Simulation summary

Crystal, Symmetry, Theory, Result, observed
BaMnCoGa2P, P4/nmm, r2SCAN meta-GGA, maximum local moment m_max 3.72 μ_B; magnetisation μ_0M 0.00 T; absolute DOS spin polarization at E_F 0.00 %; FM stabilisation energy against the most favourable competing order -218 meV per magnetic atom, -
CuSbSe2, Pm, r2SCAN+rVV10, magnetic moment per atom 0.00 μB/atom, -
wurtzite BeO, P63mc, the RPA on formation and cohesion (on r2SCAN's orbitals), E_f (RPA) -3.07 eV atom⁻¹; RPA atomization energy per atom 5.90 eV atom⁻¹, "formation enthalpy -609.4 kJ/mol (298 K), cohesive energy 1172 kJ/mol (heats of formation)"
monoclinic wolframite-type CuWO4, P2/c, r2SCAN+U+rVV10, theoretical band gap E_g 1.92 eV, "CuWO4 (phase not stated): band gap 2.3 eV (approximate, n-type)"
CoSn, #166, r2SCAN meta-GGA, ΔH_f 0.15 eV atom⁻¹, "CoSn (P6/mmm): formation enthalpy -7 kcal/mol, or -0.152 eV/atom (298 K)"
HfFe4As4, P-3m1, r2SCAN+rVV10, magnetic moment per atom 0.00 μB/atom, -
Ti2VO5, #15, r2SCAN+U, net magnetization per magnetic atom after relaxation of the spin directions 0.00 μ_B, -
Bi2GeSe4, #166, r2SCAN+D4, crystal density 6.86 g cm⁻³; energy relative to competing phases 34 meV/atom, -
LiAg2Cl3, P-3m1, r2SCAN meta-GGA, volume per atom 19.9 A^3/atom, -
Cs2Au2Bi, P-3m1, r2SCANh, theoretical lowest direct bandgap 1.99 eV; theoretical band gap in the presence of spin-orbit coupling 1.49 eV; crystal density 7.10 g cm⁻³; energy relative to competing phases 34 meV/atom, -
GeSb2Se5, #10, r2SCAN+rVV10, crystal density 5.20 g cm⁻³; energy relative to competing phases 48 meV/atom; cohesive energy per atom 3.14 eV atom⁻¹; density of states at the Fermi level 0.02 per eV per atom, -
TlAcS2, #123, r2SCAN+rVV10, crystal density 7.81 g cm⁻³; energy relative to competing phases 202 meV/atom; cohesive energy per atom 4.63 eV atom⁻¹, -